Simulation summary

The (001) surface plane of indium oxide fluoride [Fddd, No. 70] (half a layer of F termination above O) was studied in DFT-r2SCAN, where its outward displacement of the outermost F atoms relative to the slab centre equals -0.12 Å.